DFT results

Within scalar-relativistic Hartree-Fock, an isolated pair of neutral He and Te atoms (lowest electronic state found, head-on collision, by centre-of-mass energy) (remark: not checked against measurements) is found to have a minimum internuclear distance at a collision energy of 1 eV of 2.120 Å, a minimum internuclear distance at a collision energy of 3 eV of 1.617 Å, a minimum internuclear distance at a collision energy of 10 eV of 1.203 Å, a minimum internuclear distance at a collision energy of 30 eV of 0.948 Å, a minimum internuclear distance at a collision energy of 100 eV of 0.689 Å and a minimum internuclear distance at a collision energy of 300 eV of 0.4663 Å.

A Ge substitutional in diamond (carbon) (neutral charge state, defect density 1×10²⁰ cm⁻³) was studied in HSE06 (partly with r2SCAN force constants) + T-matrix and Boltzmann transport (remark: the same calculation in r2SCAN missed its lab check), where its average phonon-defect scattering rate at 4 THz due to force-constant changes only equals 0.071 ns⁻¹, its average phonon-defect scattering rate at 6 THz due to force-constant changes only equals 0.37 ns⁻¹, its average phonon-defect scattering rate at 8 THz due to force-constant changes only equals 1.3 ns⁻¹, its average phonon-defect scattering rate at 12 THz due to force-constant changes only equals 9.2 ns⁻¹, its average phonon-defect scattering rate at 16 THz due to force-constant changes only equals 71 ns⁻¹ and its average phonon-defect scattering rate at 24 THz due to force-constant changes only equals 73 ns⁻¹.

fcc-Au Σ9(114) GB (symmetric tilt, [1-10] axis) was studied in LAK + Landauer transport (remark: the same calculation in r2SCAN missed its lab check; a lower structure may exist; may depend on the cell's size), where its area-specific resistance equals 0.127 fΩ m², its average probability of electron reflection equals 10.0 % and its areal Landauer conductance equals 0.7911 ×10¹⁵ S/m².

CHCCHCH(C)O adsorbed on Mo(111) was studied in r2SCAN+rVV10//rev-vdW-DF2 (remark: the same calculation in rev-vdW-DF2 missed its lab check; some starts fell apart, so it may be short-lived), where its formation energy relative to CH4(g), H2O(g) and H2(g) equals 4.64 eV.

Within LDA on r2SCAN geometries, the (111) ISF in silicon carbide (SiC) in F-43m (at a hole carrier density nh of 2×10^20 cm^-3) (remark: not checked against measurements) is found to have a fault energy per unit area of -3.0 mJ/m².

Within r2SCAN-D4//ωB97X-D3(BJ), the product complex (PC) for the ligand exchange RhF6(g) + SiH2Cl2(g) → RhClF5(g) + SiH2ClF(g) (quartet spin state) (remark: not checked against measurements) is found to have an enthalpy at 298 K with respect to the infinitely separated reactants of -107.5 kJ/mol.

Within DD-RSH-CAM, a Cu interstitial in alpha-tellurium dioxide in P4_12_12 (remark: a lower state may be missing; less sure for a partly filled d or f shell; a charge may not be stable; the carriers may be the host's own; the host's gap may be too wide; this method missed its lab check) is found to have a (2+/3+) charge transition level above the VBM of 0.27 eV and a (2+/3+) charge transition level below the CBM of 4.66 eV.

the dissociation of WCl5* into WCl4* and Cl* on the Si-terminated (112) surface of tetragonal WSi2 precovered with 14.5 Si/nm² (periodic surface cell of 1.24 square nanometres) was studied in rev-vdW-DF2 (remark: the search may have missed a lower arrangement of the layer), where its length of the breaking W-Cl bond in the transition state equals 3.66 Å, its transition-state imaginary-mode wavenumber with immobile slab atoms, sign dropped equals 16 cm⁻¹, its net adsorbate charge at the transition state from Bader analysis equals -1.40 e and its ZPE(TS) − ZPE(reactant state) equals -0.01 eV.

Within RPBE//r2SCAN+rVV10, the etch step (*N)2SiF2 + HF(g) + NH3(g) → (*N)SiF3 + *NH + NH3(g) (HF breaking the Si-N back bond, with NH3 as the proton's relay; once the site has reacted with 1 HF) on amorphous Si3N4 with 4.3 NH2 and 4.3 NH per nm² (at the Si that starts bonded to F at 1.59, F at 1.61, N at 1.73 and N at 1.75 Å, whose 1.75 Å bond breaks, 1.16 nm² cell) (remark: not checked against measurements; its edge-sharing tetrahedra may be unusually reactive; one patch of a glass that a learned potential made; one site of one small amorphous model; the surface is metastable, as it has a lower form) is found to have a ΣE(isolated products) − ΣE(isolated reactants) of -1.10 eV, an E(adsorbed products) − E(separated reactants) of -1.20 eV and a desorption energy of the gas-phase product of 0.10 eV.

Within ωB97M-V//ωB97X-D3(BJ), gaseous GaCl2(OiPr) (name: dichloro(isopropoxo)gallium) is found to have an O 2p component of the MO emptied upon vertical ionization of 64 %, a C 2p component of the MO emptied upon vertical ionization of 19 %, a H 1s component of the MO emptied upon vertical ionization of 8 % and a √⟨r²⟩ of the orbital emptied upon vertical ionization of 1.6 Å.

Mg incorporated on the Si sublattice in silicon carbodiimide nitride (Si2CN4) in Aea2 was studied in HSE (remark: the host's gap may be too narrow), where its (2+/4+) charge transition level above the VBM equals 0.55 eV, its (2+/4+) charge transition level below the CBM equals 5.26 eV, its (2-/-) charge transition level above the VBM equals 1.55 eV and its (2-/-) charge transition level below the CBM equals 4.27 eV.

Si-terminated tetragonal MoSi2(112) with one Mo atom 3.1 Å below the surface replaced by Ta was studied in rev-vdW-DF2 (remark: this method missed its lab check on pure metals), where its E_sub (Ta replacing Mo, solid Ta and Mo as references) equals 0.45 eV and its seg. energy (ref. like site at depth 5.0 Å, negative favors this site) equals -0.06 eV.

Within RPBE//rev-vdW-DF2, the CH2CH* + O* → CH2C* + OH* step on the (211) surface of Ir (remark: not checked against measurements) is found to have an energy change of the surface reaction, each species adsorbed on its own of 0.20 eV.

Within PBE0-D3(BJ)//ωB97X-D3(BJ), the gas-phase dissociation SnMe3(NMe2) → SnMe3 + NMe2 (remark: not checked against measurements) is found to have a 0 K bond dissociation energy of 2.56 eV.

Within r²SCAN, a Zn atom (bonded to 4 O; 2.37 Å from the defect) at interstitial H (charge +1; as a hydroxyl; nearest metals Zn at 2.4 Å, Zn at 2.4 Å, In at 2.6 Å, Zn at 2.7 Å and In at 2.9 Å) in amorphous InGaZnO4 (cooled at 3 K/ps) (remark: such values missed their lab check; a learned potential made the glass) is found to have a ⁶⁷Zn C_Q of -12.6 MHz and an asymmetry parameter η of the electric field gradient tensor of 0.36.

Within r2SCAN-D4/SMD//B3LYP-D4 with no outer waters and a literature proton hydration energy, H⁺ release from [Ru(C2H3N3)(H2O)5]³⁺ to form [Ru(C2H3N3)(OH)(H2O)4]²⁺ in aqueous solution (ligand, in any protonation state: 1,2,4-triazole) (remark: the same calculation in ωB97M-V/SMD missed its lab check; the method's mean absolute error on like measurements is 4.0 log units) is found to have an acidity constant pK_a at 25 °C of -7.1.